DFT results

LAK on r2SCAN geometries run on In-Ga-O in the amorphous phase (In:Ga at. ratio 2:1), O atom (bonded to 3 In and 1 Ga; 3.86 Å from the defect) at an O vacancy (charge 0; the missing O was bonded to 2 In and 1 Ga; nearest metals In at 1.5 Å, In at 1.8 Å, Ga at 1.9 Å, Ga at 3.5 Å and In at 3.6 Å) (remark: such values missed their lab check; a learned potential made the glass) finished: ¹⁷O quadrupolar coupling constant C_Q = 2.92 MHz
r2SCAN with semicore states run on amorphous 3:1:1 indium-gallium-zinc oxide, O atom (bonded to 2 In and 1 Ga at 1.85 to 2.10 Å), quenched structure 1, no defects (remark: such values missed their lab check; a learned potential made the glass) finished: ¹⁷O quadrupolar coupling constant C_Q = 4.52 MHz
r2SCAN with semicore states run on amorphous 2:1:1 indium-gallium-zinc oxide, O atom (bonded to 2 In and 1 Ga at 1.96 to 2.11 Å), quenched structure 4, no defects (remark: such values missed their lab check; a learned potential made the glass; the sign means little, as η is near 1) finished: ¹⁷O quadrupolar coupling constant C_Q = -3.49 MHz
r²SCAN run on In-Ga-O in the amorphous phase (In:Ga at. ratio 3:1), O atom (bonded to 3 In and 1 Ga at 1.99 to 2.21 Å), quenched structure 1, no defects (remark: such values missed their lab check; a learned potential made the glass) finished: ¹⁷O quadrupolar coupling constant C_Q = -2.03 MHz, asymmetry parameter η of the electric field gradient tensor = 0.86
HSE06 on r2SCAN geometries run on InGaZnO4 (amorphous), O atom (bonded to 2 In, 1 Ga and 1 Zn; 3.21 Å from the defect) at an O vacancy holding one H (charge +1; as H on metal; the missing O was bonded to 2 Ga and 1 Zn; nearest metals Zn at 2.2 Å, Ga at 2.2 Å, Ga at 2.4 Å, Zn at 2.8 Å and Ga at 3.2 Å) (remark: such values missed their lab check; a learned potential made the glass) finished: ¹⁷O quadrupolar coupling constant C_Q = 2.30 MHz
LAK on r2SCAN geometries run on amorphous 1:2:1 indium-gallium-zinc oxide, O atom (neighbours Ga at 1.85 Å (which has 4 O), Ga at 1.87 Å (4 O), Zn at 1.99 Å (3 O); 2.55 Å from the defect) at an O vacancy (charge 0; the missing O was bonded to 1 In, 2 Ga and 1 Zn; nearest metals In at 1.4 Å, Ga at 1.8 Å, Zn at 2.5 Å, Ga at 2.5 Å and Ga at 3.5 Å) (remark: such values missed their lab check; a learned potential made the glass) finished: ¹⁷O quadrupolar coupling constant C_Q = 5.70 MHz, asymmetry parameter η of the electric field gradient tensor = 0.29
r2SCAN with semicore states run on amorphous 3:1:2 indium-gallium-zinc oxide, O atom (bonded to 1 In and 3 Zn at 1.92 to 2.14 Å), quenched structure 3, no defects (remark: such values missed their lab check; a learned potential made the glass) finished: ¹⁷O quadrupolar coupling constant C_Q = 1.86 MHz
HSE06 on r2SCAN geometries run on amorphous In-Zn oxide (In:Zn = 1:1), O atom (bonded to 1 In and 3 Zn; 3.35 Å from the defect) at an O vacancy (charge 0; the missing O was bonded to 2 In and 3 Zn; nearest metals Zn at 1.7 Å, In at 2.0 Å, Zn at 2.2 Å, Zn at 2.6 Å and In at 2.6 Å) (remark: such values missed their lab check; a learned potential made the glass) finished: ¹⁷O quadrupolar coupling constant C_Q = -2.66 MHz
LAK on r2SCAN geometries run on amorphous In-Ga-Zn oxide (In:Ga:Zn = 2:1:2), O atom (bonded to 1 In, 1 Ga and 1 Zn; 3.25 Å from the defect) at interstitial H (charge +1; as a hydroxyl; nearest metals In at 2.6 Å, Zn at 2.7 Å, In at 2.7 Å, In at 2.7 Å and In at 2.8 Å) (remark: such values missed their lab check; a learned potential made the glass) finished: ¹⁷O quadrupolar coupling constant C_Q = -3.16 MHz
r²SCAN run on amorphous In-Ga-Zn oxide (In:Ga:Zn = 1:3:2), O atom (bonded to 1 Ga and 2 Zn; 3.30 Å from the defect) at interstitial H (charge +1; as a hydroxyl; nearest metals Ga at 2.4 Å, In at 2.7 Å, In at 2.7 Å, Ga at 3.0 Å and Zn at 3.3 Å) (remark: such values missed their lab check; a learned potential made the glass) finished: ¹⁷O quadrupolar coupling constant C_Q = 5.28 MHz, asymmetry parameter η of the electric field gradient tensor = 0.79
r²SCAN run on Ga2O3 (amorphous), O atom (neighbours Ga at 1.87 Å (which has 4 O), Ga at 1.88 Å (4 O), Ga at 1.92 Å (4 O); 3.11 Å from the defect) at an O vacancy holding one H (charge +1; as H on metal; the missing O was bonded to 3 Ga; nearest metals Ga at 1.9 Å, Ga at 2.2 Å, Ga at 2.3 Å, Ga at 3.3 Å and Ga at 3.7 Å) (remark: such values missed their lab check; a learned potential made the glass) finished: ¹⁷O quadrupolar coupling constant C_Q = 5.15 MHz, asymmetry parameter η of the electric field gradient tensor = 0.51
r2SCAN with semicore states run on amorphous 2:1:3 indium-gallium-zinc oxide, O atom (bonded to 2 In and 2 Zn at 2.13 to 2.25 Å), quenched structure 2, no defects (remark: such values missed their lab check; a learned potential made the glass) finished: ¹⁷O quadrupolar coupling constant C_Q = 3.04 MHz